Computed values

Calculations on the (11-20) face of Mg₂Sn₂As₃ (No. 160) (film thickness 4.0 Å) with DFT (PBEsol) (remark: doubtful) yield a near-Fermi-level density of states (DOS, window half-width ≈ 0.2 eV) of 0.196 states/eV per atom.
With DFT (r2SCAN), we obtain for a thin film exposing the (11-20) face of TiS (titanium(II) sulfide) (~8 Å thick, outermost S replaced by O) (remark: doubtful) a near-Fermi-level density of states (DOS, window half-width ≈ 0.2 eV) of 0.326 states/eV per atom.
Calculations on the (001) face of perovskite YTiO₃ (No. 62) (film thickness 5.2 Å) with DFT (LDA) yield a near-Fermi-level density of states (DOS, window half-width ≈ 0.2 eV) of 0.507 states/eV per atom.
Calculations on the (110) surface of Ti4CN3 (P4/mmm) (10.7 Å film) with DFT (LDA) yield a near-Fermi-level density of states (DOS, window half-width ≈ 0.2 eV) of 0.453 states/eV per atom.